Relaxed structures from a DFT study of interstitial Mg at the perfect screw dislocation in Si (Fd-3m)

They can include metastable forms and reference structures, such as a clean host or a free molecule. Learned potentials proposed many of the starting structures, and made any amorphous part.

The defect in the dipole's cell (MgSi576, charge +2), relaxed in r2SCAN:
577
Lattice="20.3435 -18.8596 1.9249 19.8426 18.8596 -1.9245 0 0 15.3992" pbc="T T T"
Si 28.894 9.82 -0.954
Si 13.285 8.966 -0.69
Si 26.658 9.083 -0.732
Si 13.279 6.611 -0.626
Si 15.504 9.773 -0.552
Si 24.412 13.01 -0.572
Si 17.761 5.878 -0.46
Si 24.435 5.931 -0.533
Si 19.972 9.042 -0.492
Si 22.193 9.847 -0.533
Si 15.506 12.13 -0.519
Si 22.189 12.205 -0.482
Si 19.978 6.686 -0.449
Si 17.724 12.933 -0.443
Si 17.788 3.525 -0.32
Si 17.704 15.287 -0.311
Si 19.914 16.104 -0.29
Si 13.569 -0.451 0.049
Si 15.733 0.366 -0.029
Si 39.067 0.386 0.011
Si 19.854 18.455 -0.043
Si 5.598 0.44 0.082
Si 24.642 -3.508 0.402
Si 13.504 -2.81 0.36
Si 28.817 0.538 0.393
Si 5.488 2.784 0.359
Si 34.539 3.48 0.392
Si 26.869 -2.704 0.544
Si 32.317 2.667 0.522
Si 11.319 -3.699 0.644
Si 7.719 3.507 0.609
Si 11.309 -6.018 0.719
Si 7.711 5.882 0.703
Si 29.146 -6.675 0.84
Si 30.021 6.679 0.851
Si 30.025 9.038 0.923
Si 9.057 -6.681 1.045
Si 9.926 9.015 0.971
Si 9.926 6.651 1.05
Si 31.36 -5.906 1.182
Si 27.768 6.017 1.175
Si 12.161 9.759 1.19
Si 25.545 9.853 1.242
Si 31.36 -3.53 1.284
Si 12.203 2.679 1.35
Si 27.719 3.698 1.291
Si 14.408 5.847 1.346
Si 25.546 12.217 1.302
Si 6.764 -2.664 1.38
Si 16.63 6.647 1.44
Si 23.32 6.71 1.405
Si 16.625 9.003 1.39
Si 23.318 9.067 1.373
Si 18.846 9.807 1.433
Si 14.381 12.912 1.393
Si 4.545 -3.487 1.502
Si 33.59 -2.802 1.53
Si 25.544 2.797 1.538
Si 14.424 3.489 1.493
Si 21.101 5.906 1.482
Si 18.839 12.162 1.477
Si 21.057 12.968 1.467
Si 10.286 -0.548 1.603
Si 18.91 2.736 1.638
Si 21.121 3.55 1.617
Si 21.029 15.321 1.607
Si 33.491 -0.459 1.823
Si 25.489 0.444 1.841
Si 23.329 -0.389 1.918
Si 2.2 0.415 1.908
Si 12.405 0.356 1.883
Si 18.985 0.387 1.904
Si 35.712 0.364 1.913
Si 16.779 -0.431 1.954
Si 6.677 -0.339 2.029
Si 19.162 -16.122 2.182
Si 21.373 -15.306 2.203
Si 21.273 -3.544 2.209
Si 16.83 -2.784 2.186
Si 21.35 -12.952 2.333
Si 19.087 -6.702 2.338
Si 21.306 -5.898 2.349
Si 14.618 -3.587 2.29
Si 23.483 -2.729 2.258
Si 35.663 2.706 2.268
Si 4.363 3.573 2.285
Si 16.889 -12.217 2.374
Si 23.568 -12.15 2.408
Si 16.878 -9.859 2.424
Si 23.566 -9.793 2.441
Si 19.1 -9.058 2.381
Si 14.633 -5.942 2.42
Si 14.665 -13.018 2.466
Si 25.79 -6.633 2.515
Si 10.155 -2.772 2.512
Si 12.418 -9.086 2.624
Si 25.786 -8.988 2.578
Si 12.418 -6.738 2.631
Si 28.043 -3.502 2.589
Si 31.162 3.495 2.567
Si 28.026 -5.871 2.702
Si 8.814 2.868 2.655
Si 31.159 5.859 2.701
Si 8.711 0.562 2.932
Si 28.788 0.58 2.909
Si 28.895 9.834 2.902
Si 7.936 -5.864 3.037
Si 11.059 5.85 3.043
Si 32.511 -6.749 3.107
Si 28.915 2.888 3.108
Si 26.665 9.081 3.145
Si 7.947 -3.496 3.156
Si 30.248 -2.778 3.225
Si 11.062 3.483 3.184
Si 13.283 6.636 3.23
Si 26.657 6.724 3.16
Si 13.278 8.998 3.165
Si 24.435 5.94 3.329
Si 15.504 9.781 3.299
Si 22.191 9.839 3.313
Si 15.499 12.137 3.33
Si 24.41 12.998 3.266
Si 34.716 -3.591 3.45
Si 17.755 5.871 3.387
Si 19.974 6.679 3.397
Si 19.97 9.035 3.355
Si 22.188 12.196 3.364
Si 17.717 12.94 3.409
Si 3.396 -2.719 3.485
Si 15.562 2.7 3.474
Si 17.777 3.515 3.525
Si 24.44 3.587 3.462
Si 17.695 15.296 3.543
Si 36.928 -2.786 3.553
Si 22.235 2.769 3.564
Si 19.906 16.107 3.566
Si 26.746 -0.354 3.718
Si 3.242 -0.38 3.823
Si 36.881 -0.433 3.788
Si 15.606 0.358 3.829
Si 22.283 0.419 3.828
Si 39.087 0.385 3.837
Si 19.833 18.456 3.833
Si 13.38 -0.458 3.931
Si 20.095 -0.405 3.856
Si 5.407 0.435 3.9
Si 32.509 0.362 3.861
Si 22.497 -16.095 4.102
Si 18.038 -15.343 4.14
Si 17.948 -3.571 4.126
Si 20.158 -2.756 4.104
Si 30.402 -0.564 4.145
Si 24.63 -3.495 4.243
Si 13.49 -2.802 4.209
Si 5.474 2.793 4.211
Si 18.011 -12.987 4.278
Si 24.689 -12.934 4.336
Si 20.231 -12.181 4.268
Si 20.221 -9.824 4.309
Si 15.755 -6.725 4.333
Si 22.435 -6.663 4.299
Si 17.973 -5.925 4.257
Si 34.528 3.492 4.254
Si 13.547 -12.236 4.437
Si 15.761 -9.081 4.365
Si 22.444 -9.021 4.35
Si 24.658 -5.857 4.394
Si 26.849 -2.677 4.362
Si 32.307 2.683 4.394
Si 26.911 -12.153 4.506
Si 13.542 -9.883 4.502
Si 26.911 -9.799 4.519
Si 11.259 -3.523 4.459
Si 7.659 3.683 4.495
Si 11.268 -5.898 4.555
Si 7.67 6.002 4.569
Si 29.148 -6.69 4.692
Si 30.022 6.662 4.69
Si 29.139 -9.048 4.765
Si 9.93 9.023 4.821
Si 30.023 9.024 4.766
Si 9.052 -6.663 4.903
Si 9.922 6.665 4.895
Si 31.4 -6.028 5.017
Si 27.804 5.905 5.037
Si 31.417 -3.709 5.091
Si 27.796 3.536 5.14
Si 12.158 9.773 5.068
Si 25.531 9.874 5.09
Si 6.773 -2.696 5.2
Si 12.214 2.65 5.228
Si 14.408 5.834 5.193
Si 16.626 9.001 5.238
Si 23.312 9.072 5.225
Si 25.533 12.228 5.156
Si 4.552 -3.504 5.339
Si 14.433 3.471 5.346
Si 21.093 5.91 5.332
Si 16.63 6.642 5.29
Si 23.309 6.716 5.256
Si 18.849 9.806 5.281
Si 18.844 12.163 5.322
Si 14.383 12.911 5.253
Si 21.064 12.971 5.313
Si 33.599 -2.814 5.379
Si 25.572 2.792 5.381
Si 8.691 0.531 5.453
Si 18.902 2.737 5.484
Si 21.11 3.556 5.463
Si 21.041 15.327 5.452
Si 33.672 -0.456 5.693
Si 6.573 -0.373 5.734
Si 18.966 0.386 5.729
Si 25.659 0.448 5.651
Si 16.777 -0.434 5.758
Si 23.444 -0.38 5.757
Si 2.197 0.412 5.808
Si 35.835 0.362 5.771
Si 12.302 0.325 5.877
Si 19.169 -16.126 6.027
Si 21.381 -15.316 6.049
Si 16.823 -2.784 6.026
Si 14.613 -3.593 6.135
Si 21.282 -3.535 6.062
Si 23.496 -2.721 6.111
Si 35.682 2.702 6.108
Si 4.359 3.571 6.141
Si 21.355 -12.96 6.181
Si 16.889 -12.21 6.227
Si 19.101 -9.052 6.234
Si 19.091 -6.696 6.192
Si 21.311 -5.891 6.2
Si 14.667 -13.011 6.326
Si 23.574 -12.158 6.258
Si 16.88 -9.854 6.276
Si 23.565 -9.802 6.289
Si 14.632 -5.947 6.261
Si 12.411 -9.085 6.445
Si 25.792 -9.022 6.421
Si 12.409 -6.728 6.432
Si 25.783 -6.66 6.356
Si 28.008 -3.511 6.402
Si 8.822 2.754 6.362
Si 31.132 3.491 6.434
Si 28.008 -5.877 6.543
Si 10.165 -2.882 6.505
Si 31.141 5.859 6.554
Si 30.382 -0.595 6.65
Si 28.893 9.82 6.745
Si 10.268 -0.576 6.782
Si 7.919 -5.86 6.895
Si 30.254 -2.898 6.929
Si 11.042 5.845 6.886
Si 32.506 -6.732 7.003
Si 7.917 -3.495 7.035
Si 11.03 3.478 7.005
Si 26.649 6.733 6.962
Si 13.285 8.965 7.01
Si 26.658 9.081 6.97
Si 28.921 2.781 7.073
Si 13.279 6.61 7.074
Si 15.504 9.772 7.148
Si 24.413 13.008 7.127
Si 17.761 5.879 7.24
Si 24.435 5.937 7.168
Si 19.973 9.042 7.208
Si 22.194 9.847 7.166
Si 15.506 12.129 7.18
Si 22.189 12.205 7.217
Si 34.711 -3.596 7.304
Si 3.416 -2.722 7.326
Si 15.579 2.708 7.334
Si 24.436 3.583 7.292
Si 19.979 6.686 7.251
Si 17.724 12.932 7.257
Si 36.92 -2.785 7.415
Si 22.229 2.769 7.403
Si 17.789 3.525 7.381
Si 17.704 15.286 7.388
Si 19.914 16.103 7.41
Si 32.401 0.324 7.564
Si 22.278 0.417 7.632
Si 13.57 -0.451 7.749
Si 3.373 -0.379 7.681
Si 20.074 -0.406 7.685
Si 26.647 -0.388 7.684
Si 36.876 -0.436 7.685
Si 15.735 0.366 7.671
Si 39.064 0.385 7.712
Si 19.853 18.454 7.657
Si 5.597 0.439 7.781
Si 20.15 -2.756 7.949
Si 28.761 0.54 7.886
Si 22.491 -16.094 7.963
Si 18.047 -15.338 7.985
Si 17.938 -3.566 7.973
Si 18.017 -12.985 8.124
Si 20.235 -12.181 8.113
Si 22.433 -6.669 8.147
Si 17.965 -5.922 8.106
Si 24.634 -3.515 8.09
Si 13.504 -2.81 8.059
Si 5.487 2.784 8.059
Si 34.533 3.473 8.089
Si 24.69 -12.933 8.195
Si 20.223 -9.826 8.156
Si 15.755 -9.08 8.216
Si 22.444 -9.025 8.198
Si 15.746 -6.724 8.184
Si 24.656 -5.872 8.239
Si 26.854 -2.708 8.228
Si 32.315 2.647 8.205
Si 13.531 -12.225 8.288
Si 13.527 -9.862 8.349
Si 11.319 -3.7 8.344
Si 7.719 3.507 8.308
Si 26.905 -12.134 8.405
Si 26.907 -9.784 8.395
Si 11.309 -6.019 8.418
Si 7.711 5.881 8.403
Si 29.144 -6.678 8.534
Si 30.019 6.677 8.543
Si 29.143 -9.042 8.617
Si 30.025 9.036 8.621
Si 9.057 -6.681 8.745
Si 9.925 6.65 8.75
Si 9.926 9.013 8.67
Si 31.359 -5.915 8.882
Si 27.74 3.691 8.945
Si 27.769 6.012 8.87
Si 12.161 9.757 8.891
Si 25.545 9.852 8.942
Si 31.359 -3.542 8.966
Si 12.203 2.679 9.05
Si 14.408 5.846 9.046
Si 25.547 12.217 9.004
Si 6.764 -2.664 9.079
Si 16.63 6.647 9.139
Si 23.319 6.713 9.104
Si 16.626 9.003 9.09
Si 23.318 9.07 9.074
Si 18.846 9.807 9.133
Si 14.382 12.909 9.094
Si 4.546 -3.488 9.202
Si 33.585 -2.809 9.232
Si 25.557 2.814 9.221
Si 14.423 3.488 9.192
Si 21.101 5.907 9.183
Si 18.84 12.162 9.176
Si 21.057 12.968 9.166
Si 10.286 -0.548 9.302
Si 18.913 2.737 9.34
Si 21.123 3.551 9.317
Si 21.03 15.321 9.307
Si 33.48 -0.465 9.507
Si 25.476 0.46 9.496
Si 23.324 -0.39 9.613
Si 2.2 0.415 9.608
Si 12.405 0.355 9.583
Si 18.984 0.387 9.603
Si 35.704 0.36 9.613
Si 16.779 -0.431 9.655
Si 6.677 -0.34 9.728
Si 19.161 -16.123 9.881
Si 21.372 -15.308 9.903
Si 21.27 -3.545 9.907
Si 16.83 -2.784 9.885
Si 23.482 -2.732 9.95
Si 21.349 -12.953 10.033
Si 19.085 -6.703 10.038
Si 21.304 -5.899 10.047
Si 14.618 -3.588 9.99
Si 35.662 2.703 9.963
Si 4.363 3.572 9.985
Si 16.886 -12.22 10.073
Si 23.567 -12.152 10.108
Si 16.876 -9.862 10.123
Si 23.564 -9.795 10.139
Si 19.098 -9.059 10.081
Si 14.633 -5.943 10.12
Si 14.663 -13.024 10.162
Si 25.784 -6.638 10.21
Si 10.155 -2.772 10.211
Si 12.417 -9.087 10.322
Si 25.784 -8.992 10.277
Si 12.418 -6.739 10.33
Si 28.025 -3.513 10.271
Si 31.164 3.48 10.25
Si 28.022 -5.881 10.399
Si 28.807 0.528 10.401
Si 8.814 2.867 10.355
Si 31.155 5.848 10.39
Si 8.711 0.562 10.632
Si 28.896 9.835 10.599
Si 7.936 -5.864 10.736
Si 11.059 5.849 10.743
Si 32.511 -6.752 10.806
Si 28.913 2.856 10.775
Si 26.656 6.724 10.848
Si 26.666 9.083 10.847
Si 7.947 -3.496 10.855
Si 30.235 -2.818 10.914
Si 11.061 3.483 10.883
Si 13.283 6.635 10.931
Si 13.278 8.997 10.866
Si 24.435 5.942 11.029
Si 15.504 9.78 10.999
Si 22.19 9.84 11.014
Si 15.5 12.136 11.03
Si 24.409 13 10.966
Si 34.717 -3.595 11.148
Si 24.449 3.588 11.148
Si 17.754 5.871 11.087
Si 19.973 6.68 11.097
Si 19.97 9.036 11.056
Si 22.188 12.197 11.064
Si 17.718 12.94 11.108
Si 3.396 -2.72 11.184
Si 15.562 2.699 11.174
Si 17.777 3.515 11.225
Si 17.697 15.295 11.242
Si 36.929 -2.787 11.253
Si 26.722 -0.403 11.348
Si 22.241 2.771 11.265
Si 19.907 16.107 11.265
Si 3.243 -0.38 11.523
Si 36.88 -0.435 11.485
Si 15.604 0.357 11.529
Si 22.281 0.42 11.522
Si 39.086 0.384 11.536
Si 19.835 18.457 11.531
Si 13.379 -0.458 11.63
Si 20.093 -0.407 11.558
Si 5.408 0.435 11.6
Si 32.52 0.366 11.563
Si 22.497 -16.096 11.802
Si 18.037 -15.345 11.84
Si 17.947 -3.572 11.825
Si 20.158 -2.758 11.803
Si 30.414 -0.586 11.752
Si 24.618 -3.506 11.938
Si 13.49 -2.802 11.908
Si 5.474 2.794 11.911
Si 18.01 -12.989 11.976
Si 24.689 -12.934 12.035
Si 20.23 -12.183 11.967
Si 20.22 -9.826 12.008
Si 22.443 -9.024 12.05
Si 15.754 -6.727 12.032
Si 22.432 -6.666 11.998
Si 17.972 -5.926 11.956
Si 34.533 3.492 11.951
Si 13.544 -12.243 12.133
Si 15.759 -9.084 12.064
Si 24.657 -5.866 12.093
Si 26.844 -2.706 12.063
Si 32.309 2.688 12.084
Si 26.911 -12.154 12.206
Si 13.54 -9.888 12.2
Si 26.91 -9.799 12.218
Si 11.258 -3.523 12.158
Si 7.659 3.684 12.195
Si 11.268 -5.898 12.254
Si 7.671 6.003 12.269
Si 29.148 -6.691 12.39
Si 30.039 6.666 12.384
Si 29.139 -9.05 12.465
Si 9.93 9.024 12.521
Si 30.024 9.03 12.464
Si 9.052 -6.662 12.603
Si 9.922 6.665 12.595
Si 31.4 -6.03 12.717
Si 27.817 5.941 12.735
Si 31.421 -3.71 12.789
Si 27.803 3.564 12.842
Si 12.158 9.775 12.768
Si 25.53 9.876 12.79
Si 6.774 -2.696 12.9
Si 12.213 2.65 12.927
Si 14.408 5.833 12.893
Si 16.626 9.001 12.938
Si 23.312 9.071 12.925
Si 25.532 12.23 12.856
Si 4.553 -3.503 13.039
Si 14.432 3.471 13.046
Si 21.092 5.911 13.031
Si 16.63 6.642 12.989
Si 23.309 6.715 12.956
Si 18.848 9.806 12.981
Si 18.844 12.163 13.022
Si 14.384 12.911 12.953
Si 21.064 12.972 13.013
Si 33.603 -2.816 13.079
Mg 28.389 0.832 13.096
Si 25.569 2.795 13.08
Si 8.691 0.532 13.152
Si 18.902 2.737 13.183
Si 21.111 3.556 13.162
Si 21.041 15.328 13.152
Si 25.632 0.432 13.346
Si 33.675 -0.459 13.394
Si 6.573 -0.372 13.433
Si 18.964 0.386 13.429
Si 16.775 -0.435 13.457
Si 23.414 -0.405 13.459
Si 2.199 0.413 13.507
Si 35.839 0.363 13.469
Si 12.301 0.325 13.577
Si 19.169 -16.126 13.726
Si 21.381 -15.316 13.748
Si 16.823 -2.784 13.726
Si 14.613 -3.593 13.834
Si 21.277 -3.539 13.763
Si 23.498 -2.74 13.817
Si 35.682 2.703 13.808
Si 4.36 3.572 13.841
Si 21.356 -12.96 13.881
Si 16.889 -12.211 13.925
Si 19.101 -9.053 13.933
Si 19.09 -6.697 13.892
Si 21.311 -5.894 13.901
Si 14.666 -13.011 14.023
Si 23.575 -12.158 13.958
Si 16.879 -9.854 13.976
Si 23.565 -9.802 13.989
Si 14.633 -5.947 13.96
Si 12.414 -9.085 14.144
Si 25.793 -9.022 14.121
Si 12.409 -6.728 14.132
Si 25.784 -6.66 14.058
Si 28.005 -3.514 14.111
Si 8.822 2.754 14.061
Si 31.157 3.507 14.13
Si 28.01 -5.882 14.244
Si 10.164 -2.881 14.205
Si 31.147 5.874 14.257
Si 30.407 -0.599 14.442
Si 10.267 -0.576 14.482
Si 7.919 -5.86 14.595
Si 30.253 -2.91 14.627
Si 11.042 5.846 14.585
Si 32.506 -6.729 14.705
Si 7.917 -3.495 14.735
Si 11.03 3.478 14.705
Si 26.648 6.733 14.667
Si 28.959 2.821 14.843
Si 34.714 -3.595 15.005
Si 3.416 -2.721 15.026
Si 15.578 2.707 15.032
Si 24.439 3.575 15.004
Si 36.923 -2.784 15.113
Si 22.228 2.768 15.101
Si 22.278 0.417 15.343
Si 32.433 0.35 15.273
Si 3.373 -0.377 15.381
Si 20.073 -0.408 15.382
Si 26.677 -0.373 15.416
Si 36.879 -0.435 15.384
Si 22.491 -16.093 15.662
Si 18.049 -15.337 15.685
Si 17.938 -3.566 15.672
Si 20.15 -2.757 15.651
Si 18.017 -12.984 15.824
Si 20.236 -12.18 15.813
Si 22.437 -6.665 15.849
Si 17.966 -5.922 15.806
Si 24.691 -12.932 15.895
Si 20.225 -9.824 15.856
Si 15.757 -9.079 15.915
Si 22.446 -9.022 15.898
Si 15.746 -6.722 15.883
Si 24.662 -5.868 15.943
Si 13.539 -12.221 15.988
Si 13.528 -9.857 16.049
Si 26.906 -12.132 16.105
Si 26.909 -9.782 16.096
Si 29.144 -9.04 16.317
